Computed values

1. PuPt₂Si₂ (P4/nmm), Ga-on-Si substitution (Ga_Si) (4-fold site), 25% Ga doping: PBEsol (remark: not the ground state) a-axis length 4.169 Å, unit-cell edge length c 9.982 Å, ⟨dNN⟩ (dopant site, 4-fold coordination) 2.473 Å, relative change in volume per atom 1.532 %
2. Ti₂TaNbC₄ (Pmm2): r2SCAN a-axis length 3.116 Å, unit-cell edge length b 4.409 Å, unit-cell edge length c 6.220 Å
3. Y3RuO7 (C2221), Zr substituting for Y (6-fold site), 1 in 12: r2SCAN (remark: not the ground state) a-axis length 7.436 Å, unit-cell edge length b 10.39 Å, unit-cell edge length c 7.313 Å, ⟨dNN⟩ (dopant site, 6-fold coordination) 2.154 Å, relative change in volume per atom -0.627 %
4. α-As2Te3 (C2/m), Sc substituting for Te (site 1 of 3), 1 in 18: r²SCAN+rVV10 a-axis length 13.78 Å, unit-cell edge length b 4.050 Å, unit-cell edge length c 10.29 Å, ⟨dNN⟩ (dopant site, 3-fold coordination) 2.922 Å, relative change in volume per atom -3.067 %
5. Li3ClI2 (Imm2): HSE06 a-axis length 4.325 Å, unit-cell edge length b 13.04 Å, unit-cell edge length c 6.023 Å, mass per unit volume 3.033 g/cm^3, mean nearest-neighbour distance 2.514 Å, smallest interatomic separation 2.374 Å
6. AuCuAl (Ama2): r2SCAN a-axis length 4.496 Å, unit-cell edge length b 4.649 Å, unit-cell edge length c 8.242 Å
7. Mg3Rh3In (R-3m): r2SCAN a-axis length 8.806 Å, unit-cell edge length c 5.362 Å
8. Ba2Ru7O18 (P-1): r2SCAN (remark: doubtful) a-axis length 6.767 Å, unit-cell edge length b 7.152 Å, unit-cell edge length c 7.527 Å
9. Ir3In7 (Im-3m), Cu substituting for Ir, 1 in 12: r2SCAN (remark: doubtful: the k-mesh, or the interpolation on it, may be too coarse) a-axis length 9.447 Å, ⟨dNN⟩ (dopant site, 9-fold coordination) 2.795 Å, relative change in volume per atom -0.560 %
10. GeO2 (I-4), N substituting for O (site 2 of 2), 1 in 24: r2SCAN a-axis length 9.030 Å, unit-cell edge length c 5.052 Å, ⟨dNN⟩ (dopant site, 2-fold coordination) 1.828 Å, relative change in volume per atom 0.292 %
11. Mg₃Sc₃CuGe₂ (P31m): r2SCAN a-axis length 6.980 Å, unit-cell edge length c 4.039 Å
12. Pt₂CuZn (P4/mmm), Ga-on-Zn substitution (Ga_Zn), sublattice concentration 1/8: r2SCAN a-axis length 3.963 Å, unit-cell edge length c 3.519 Å, ⟨dNN⟩ (dopant site, 12-fold coordination) 2.701 Å, relative change in volume per atom 0.176 %
13. Zr4Ru7Ge6 (Im-3m), Pb substituting for Ge, 1 in 12: r2SCAN a-axis length 8.186 Å, ⟨dNN⟩ (dopant site, 5-fold coordination) 2.730 Å, relative change in volume per atom 1.802 %
14. Ta₃Zn₂N (P4₁32), Se-on-N substitution (Se_N), sublattice concentration 1/4: r2SCAN a-axis length 7.097 Å, ⟨dNN⟩ (dopant site, 6-fold coordination) 2.433 Å, relative change in volume per atom 6.418 %
15. Hf₂CN₄ (P-3m1): r2SCAN a-axis length 3.515 Å, unit-cell edge length c 8.040 Å
16. Ba2ZnSeO6 (Fm-3m): r2SCAN a-axis length 7.979 Å, mass per unit volume 6.735 g/cm^3, mean nearest-neighbour distance 2.068 Å, average distance between Ba and its 12 nearest neighbours 2.825 Å
17. TaMo4Se10 (P1), W substituting for Mo (site 3 of 4), 1 in 8: rVV10 a-axis length 5.882 Å, unit-cell edge length b 6.731 Å, unit-cell edge length c 8.990 Å, ⟨dNN⟩ (dopant site, 6-fold coordination) 2.574 Å, relative change in volume per atom -0.050 %
18. Zr₂Ti₂VC₅ (R-3m), B-on-C substitution (B_C) (next to 3 Ti and 3 Zr), sublattice concentration 1/20: r2SCAN a-axis length 3.164 Å, unit-cell edge length c 38.44 Å, ⟨dNN⟩ (dopant site, 6-fold coordination) 2.290 Å, relative change in volume per atom 0.550 %
19. MnPd₆Ni (P4/mmm), Cu-on-Ni substitution (Cu_Ni), sublattice concentration 1/4: r2SCAN a-axis length 3.862 Å, unit-cell edge length c 7.756 Å, ⟨dNN⟩ (dopant site, 12-fold coordination) 2.726 Å, relative change in volume per atom 0.148 %
20. MgPSe₃, Te-on-Se substitution (Te_Se) in a sheet, sublattice concentration 1/24: HSE06 a-axis length 6.441 Å, separation of the outermost nuclei along the surface normal 3.712 Å, mean shortest interatomic distance from the doping site 2.411 Å, areal strain based on area per atom 0.739 %
21. Pd₂CuSn₄ (C2/m): r2SCAN (remark: doubtful: the k-mesh, or the interpolation on it, may be too coarse) a-axis length 7.434 Å, unit-cell edge length b 4.308 Å
22. NiZrP₂ (P4/nmm): r2SCAN a-axis length 3.594 Å, unit-cell edge length c 8.953 Å
23. WPt4 (C2/m), Cu substituting for Pt, 1 in 24: r2SCAN a-axis length 8.824 Å, unit-cell edge length b 3.891 Å, unit-cell edge length c 6.248 Å, ⟨dNN⟩ (dopant site, 12-fold coordination) 2.749 Å, relative change in volume per atom -0.610 %
24. Ba4PtO6 (R-3c), Rh substituting for Pt, 1 in 4: r2SCAN a-axis length 10.24 Å, unit-cell edge length c 12.68 Å, ⟨dNN⟩ (dopant site, 6-fold coordination) 2.074 Å, relative change in volume per atom -0.204 %
25. MgPtPd₂ (P4/mmm), Cu-on-Pd substitution (Cu_Pd), sublattice concentration 1/16: r2SCAN a-axis length 3.939 Å, unit-cell edge length c 3.889 Å, ⟨dNN⟩ (dopant site, 12-fold coordination) 2.744 Å, relative change in volume per atom -0.617 %
26. dicadmium stannate (Pbam), Be-on-Sn substitution (Be_Sn), sublattice concentration 1/4: r2SCAN a-axis length 5.637 Å, unit-cell edge length b 9.673 Å, unit-cell edge length c 3.186 Å, ⟨dNN⟩ (dopant site, 6-fold coordination) 2.101 Å, relative change in volume per atom -2.268 %
27. indium monoantimonide-I: r2SCAN a-axis length 6.558 Å, mass per unit volume 5.572 g/cm^3, mean nearest-neighbour distance 2.840 Å, average distance between Sb and its 4 nearest neighbours 2.840 Å [experiment: a = 6.47 Å (zinc blende, principal phase of zone-levelled In-Sb-Te ingot, X-ray diffraction), density 5.775 g/cm³ (cubic, 300 K)]
28. LaIrAl (P-62m): r2SCAN a-axis length 7.111 Å, unit-cell edge length c 4.300 Å
29. Mn4N (Pm-3m), Bi substituting for Mn (12-fold site), 6.25% Bi: PBEsol (remark: doubtful) a-axis length 3.729 Å, ⟨dNN⟩ (dopant site, 12-fold coordination) 2.767 Å, relative change in volume per atom 3.613 %
30. RuRh₂Pt (I-4m2): r2SCAN a-axis length 3.816 Å, unit-cell edge length c 7.703 Å
31. KTcCl₃ (Cc): r2SCAN a-axis length 8.377 Å, unit-cell edge length b 14.04 Å, unit-cell edge length c 8.811 Å
32. NbAs (I41md), Pt substituting for As, 1 in 18: r2SCAN a-axis length 3.461 Å, unit-cell edge length c 11.81 Å, ⟨dNN⟩ (dopant site, 6-fold coordination) 2.672 Å, relative change in volume per atom 0.581 %